Calculated properties

Within PBEsol+SOC, Ba2 O6 Y1 Zr1 (C2/m) is found to have a density of states N(E) averaged over approximately EF ± 0.2 eV of 1.046 states/eV per atom.
TaMoGe2Si2 (C2/m) was studied in MACE-MPA-0 (machine-learned potential), where its cell volume per atom equals 15.0 Å3/atom.
β-TeO3 was studied in DFT (r2SCAN), where its lowest ω_opt(Γ) (< 0 if imaginary) equals 226.9 cm^-1, its mean electronic dielectric constant ε∞ equals 4.544 and its static refractive index n(0) averaged over directions equals 2.132.
Within hybrid DFT (HSE06), Rh1 Ti2 (Fd-3m) is found to have an enthalpy of formation of 0.02 eV per atom.
Pb1 Se5 Sn4 (C2/m) was studied in DFT (r2SCAN), where its lowest ω_opt(Γ) (< 0 if imaginary) equals -47.28 cm^-1.
Within hybrid DFT (HSE06), Ag1 In3 La2 (P3m1) (at p = 6 GPa) is found to have a calculated energy gap of 0.00 eV.
Within hybrid DFT (HSE06), Be5 Mg1 S2 Te4 (P3m1) (-3% axial strain in the [0001] direction) is found to have a unit cell dimension a of 3.914 Å, a lattice constant c of 18.79 Å, a mass density of 4.289 g cm⁻³, a ⟨dNN⟩ of 2.286 Å, a smallest first-neighbour distance of tellurium of 2.369 Å and a maximum distance from Te to its first-shell neighbors of 2.625 Å.
Within DFT (r2SCAN), ordered Mg0.5Hg0.5S (P-4m2) (at p = 2 GPa) is found to have a cell volume per atom of 23.5 Å3/atom.
ilmenite-type ZnSiO3 (R-3) was studied in hybrid DFT (HSE06), where its calculated energy gap equals 5.93 eV.
L12 Pt3Ag (Pm-3m) (+2% uniaxial strain along [110], other dimensions held) was studied in hybrid DFT (HSE06), where its density of states N(E) averaged over approximately EF ± 0.2 eV equals 0.655 states/eV per atom, its ⟨vF⟩ equals 5.384 10⁵ m/s, its strain energy equals 5.657 meV atom⁻¹ and its longitudinal stress in uniaxial tension (+) or compression (−) equals 5.447 GPa.
Within rev-vdW-DF2, H1 Hf1 N1 (F-43m) is found to have a cell volume per atom of 9.9 Å3/atom.
Co2Ni3Ag (P4/mmm) (-1.5% biaxial strain in the (001) plane) was studied in DFT (LDA), where its magnetic moment per atom equals 0.91 μB/atom.
Within rev-vdW-DF2, Ti2B (R3m) is found to have a density of states N(E) averaged over approximately EF ± 0.2 eV of 0.754 states/eV per atom.
Within BEEF-vdW, ordered Hg0.6Zn0.4Te (I-4m2) (+2.4% axial strain in the [001] direction) (remark: doubtful: the result may have an error that comes from the set-up or the analysis) is found to have a lowest ω_opt(Γ) (< 0 if imaginary) of -59.35 cm^-1.
C2 Ge3 Pb1 (P3m1) (at p = 5 GPa) was studied in DFT (PBEsol), where its lowest ω_opt(Γ) (< 0 if imaginary) equals 56.81 cm^-1.
Ba3 La2 O9 Y2 (R3) was studied in r2SCAN+D3(BJ) (remark: doubtful: it includes the strain energy of another functional's geometry), where its energy relative to the composition-weighted average of Ba3Y4O9 and Ba3La4O9 in their R3 forms equals -5.260 meV atom⁻¹.